PBEsol predicts that alpha-Si3N4 (under biaxial strain of -0.5% in the (0001) plane) has a unit-cell parameter a of 7.735 Å, a lattice constant c of 5.651 Å, a mass per unit volume of 3.182 g/cc, a mean nearest-neighbour distance of 1.729 Å, a distance from silicon to the closest atom in its first coordination shell of 1.724 Å and a longest Si–neighbour distance in the first coordination sphere of 1.751 Å. Measurements on unstrained Si3N4 (α, P31c) find a = 7.748, c = 5.617 Å (polycrystal, X-ray diffraction) and a density of 3.2 g/cm³ (300 K).
PBEsol predicts that trigonal SnGe2S3 (P3m1, #156) has an isotropic shear modulus μ (Hill approximation) of 31.38 GPa, a Young's modulus E in the Hill approximation of 78.33 GPa, a single-crystal elastic constant C11 of 115.5 GPa, a single-crystal elastic constant C12 of 25.47 GPa, a single-crystal elastic constant C13 of 36.10 GPa and a single-crystal elastic constant C33 of 58.78 GPa.
PBE predicts that orthorhombic GaInAsSb (Pmm2, #25) (P = 4.5 GPa) has a mean atomic volume of 27.5 Å³/atom.
HSEsol gives trigonal AlIn7P3Sb5 (P3m1, #156) (under biaxial strain of +2.4% in the (0001) plane) a calculated band gap of 0.00 eV.
MACE-MPA-0 (machine-learned potential) gives orthorhombic VZr (Cmmm, #65) (remark: not the ground state) an enthalpy of formation of 0.29 eV per atom.
MACE-MPA-0+D3(BJ) (machine-learned potential) predicts that monoclinic InScY2N4 (P2/m, #10) (under biaxial strain of -0.5% in the (010) plane) has a ΔE vs. the undeformed cell of 0.785 meV per atom and a mean biaxial stress (tension positive) of -1.933 GPa.
PET-MAD-S 1.6 (machine-learned potential) gives tetragonal Al10AgCuNb2Ta2 (I4/mmm, #139) a mean atomic volume of 15.8 Å³/atom.
LDA predicts that monoclinic Sn4Pb2S3Se3 (P2/m, #10) (remark: doubtful: it includes the strain energy of another functional's geometry) has an enthalpy of formation of -0.49 eV per atom.
PBE predicts that beta-quartz SiO2 (under biaxial strain of +4.5% in the (0001) plane) has a ΔE vs. the undeformed cell of 24.94 meV per atom and a mean biaxial stress (tension positive) of 6.473 GPa.
BLYP predicts that Sn3Ge3N8 (Pm) (+0.75% biaxial strain in the (001) plane) has an effective mass of electrons of 0.16 m_e.
LDA+U predicts that monoclinic Ti2NbMoO8 (C2/m, #12) (P = 8 GPa) has a net spin moment of 0.17 μB/atom.
revPBE predicts that CuAu-I ordered GaInAs2 (remark: without LO-TO splitting) has an ω_max(Γ) of 225 cm-1.
LDA predicts that InAuCu (Imma) has a calculated band gap of 0.00 eV.
MACE-MPA-0 (machine-learned potential) gives orthorhombic Ga4P3As (Amm2, #38) a mean atomic volume of 21.5 Å³/atom.
MACE-MPA-0 (machine-learned potential) predicts that monoclinic SnZrPb2O6 (Cm, #8) has a lowest zone-centre optic mode frequency (negative when imaginary) of -73.60 cm-1.
LDA gives tetragonal ZnPbTe2 (I4/mcm, #140) (P = 8 GPa) a mean atomic volume of 23.8 Å³/atom.